Compound & Space group & System & Theory & Remark & Result & experiment \\
\hline
Ba1 Hg1 K1 Sb1 & F-43m & - & hybrid DFT (HSE06) & doubtful & extinction coefficient at 589 nm 1.503 & - \\
ordered BeZnS0.5Te1.5 & Pmm2 & at 0.5 GPa & mBJ & - & calculated band gap 2.3 eV & - \\
TiMo5Al2 & P-4m2 & - & hybrid DFT (HSE06) & - & elastic constant C33 421.4 GPa; elastic constant C44 95.95 GPa; Poisson's ratio (Hill average) 0.277; longitudinal speed of sound in a polycrystal 6.906 km/s; transverse speed of sound in a polycrystal 3.836 km/s; elastic Debye temperature 515.3 K & - \\
Bi2 Eu2 O1 Yb2 & I4/mmm & +4.5% biaxial strain in (001), no Poisson relaxation & DFT (r2SCAN) & 4f moments left out & net moment 2.0 μB/atom & - \\
Fe1 Ge2 Hf1 Sc1 & C2/m & - & DFT (r2SCAN) & - & volume 17 Å³/atom & - \\
anatase hafnium oxide & I41/amd & - & hybrid DFT (HSE06) & - & calculated smallest direct gap 6.388 eV & HfO2 (phase not stated): smallest direct gap = 5.9 eV \\
Br4 Rb2 S1 & I4/mmm & under +3% shear between [100] and [001] & DFT-LDA & doubtful & hole mass (harmonic mean over directions) 6.740 m_e & - \\
Co1 Fe1 Ni3 & R3m & at 8 GPa & BEEF-vdW & - & density of states within about 0.2 eV of the Fermi level 0.999 states/eV per atom; spin polarisation near the Fermi level -68.20 %; largest spin moment on one atom 2.475 μB & - \\
CuAl2-type iron digermanide & - & - & DFT (r2SCAN) & - & energy of formation 0.1 eV/atom & - \\
ordered Sn0.625Si0.375 & P-4m2 & - & WC & - & lowest optical phonon at the zone centre (negative if imaginary) 29.09 cm⁻¹ & - \\
Co7 Fe2 Pt3 & Cm & -3% biaxial strain in (001), no Poisson relaxation & HSE12s & doubtful: the run may have ended in a false, metastable or unconverged electronic or spin state & density of states within about 0.4 eV of the Fermi level 0.296 states/eV per atom; spin polarisation near the Fermi level -32.73 %; largest spin moment on one atom 3.499 μB & - \\
ordered Ga0.6Al0.4P0.8Sb0.2 & Imm2 & - & evGW0@PBEsol & - & calculated smallest direct gap 1.501 eV & - \\
Al1 F1 N1 & C2/m & same cell size and shape as InNF & hybrid DFT (HSE06) & - & calculated band gap 1.5 eV & - \\
Cu1 K1 Mg1 O2 & P2/c & - & DFT (PBEsol) & - & mean electron mass 0.92 m_e & - \\
Ag5 Ti2 & I4/mmm & +1.5% axial strain along [100] at fixed cross-section & DFT (PBEsol) & - & density of states within about 0.2 eV of the Fermi level 0.440 states/eV per atom; energy relative to the unstrained cell 1.938 meV/atom; uniaxial stress, positive in tension 2.600 GPa & - \\
Ag1 Cs1 O1 & I4/mmm & same cell size and shape as CsAuO & hybrid DFT (HSE06) & - & calculated smallest direct gap 2.747 eV; shear modulus (Hill average) 8.74 GPa; Young's modulus (Hill average) 23.33 GPa; elastic constant C11 40.23 GPa; elastic constant C12 16.42 GPa; elastic constant C13 14.85 GPa & - \\
CaYCo2Al & Imm2 & - & DFT (PBEsol) & - & elastic Debye temperature 346.1 K & - \\
V1 W1 Zr1 & Imma & +2.4% axial strain in the [001] direction & r2SCAN+rVV10 & - & density of states within about 0.2 eV of the Fermi level 1.198 states/eV per atom & - \\
Co4 Cu4 Pd4 Pt1 & I4/m & - & EAM (force field) & - & lowest optical phonon at the zone centre (negative if imaginary) 72.38 cm⁻¹ & - \\
Mg1 Sr2 Te3 & P-3m1 & - & WC & - & hole mass (harmonic mean over directions) 0.311 m_e; shear modulus (Hill average) 23.08 GPa; Young's modulus (Hill average) 58.44 GPa; elastic constant C11 67.44 GPa; elastic constant C12 25.63 GPa & - \\
Fe3 Ir1 & P63/mmc & (0001) biaxial strain, ε = +3% & DFT (r2SCAN) & - & strain normal to the (0001) plane -1.651 % & - \\
Mn2 Pb1 Se1 Te2 & P3m1 & - & DFT (PBEsol) & not the ground state & net moment 1.6 μB/atom & - \\
Re1 S8 Ti1 V2 & Pm & - & r2SCAN+D3(BJ) & doubtful: a missing or small moment may come from starting with too little spin, or none & energy relative to the Pmm2 order with 57% unlike pairs 11.49 meV/atom & - \\
Cs2 F6 La1 Na1 & I4/m & - & DD-PBE0 & - & calculated smallest direct gap 11.76 eV & - \\
Fe1 Mn1 Si2 Y1 & F222 & F222 ordered phase & DFT (r2SCAN) & - & density of states within about 0.4 eV of the Fermi level 0.516 states/eV per atom; spin polarisation near the Fermi level -27.99 %; largest spin moment on one atom 2.556 μB & - \\
purple plague (AuAl2) & - & +2% biaxial strain in (111), no Poisson relaxation & DFT-LDA & - & density of states within about 0.2 eV of the Fermi level 0.310 states/eV per atom; mean Fermi velocity 10.70 10⁵ m/s; energy relative to the unstrained cell 11.11 meV/atom; mean in-plane stress, positive in tension 4.949 GPa & - \\
Co8 Ta2 Ti1 W1 & P-4m2 & at 8 GPa & DFT (PBEsol) & doubtful: two programs disagree under PBEsol & reflectance at 589 nm 64.06 %; extinction coefficient at 589 nm 4.030; extinction coefficient at 193 nm 2.509 & - \\
ordered Hg0.25Cd0.75Se0.25Te0.75 & Cm & - & DFT (PBEsol) & - & shear modulus (Hill average) 13.56 GPa; Young's modulus (Hill average) 36.80 GPa; Poisson's ratio (Hill average) 0.357; longitudinal speed of sound in a polycrystal 3.103 km/s; transverse speed of sound in a polycrystal 1.462 km/s; elastic Debye temperature 153.2 K & - \\
Ag1 Mn1 Te2 Tl1 & F222 & at 0.5 GPa & DFT (PBEsol) & - & largest spin moment on one atom 3.890 μB & - \\
Bi1 F1 S1 & P63mc & - & r2SCAN+D3(BJ) & - & energy of formation -1.4 eV/atom & - \\
Ge6 Pt1 S2 Se5 & C2/m & at 1 GPa & DFT (PBEsol) & - & longest distance from Ge to its first shell of neighbours 2.962 Å; change in volume -2.121 % & - \\
La8Al2Sb2SeS3 & C2/m & - & hybrid DFT (HSE06) & - & volume 30 Å³/atom & - \\